Calculations on Cs2SiS3 [#12] with SCAN0 yield a calculated lowest direct bandgap of 5.018 eV.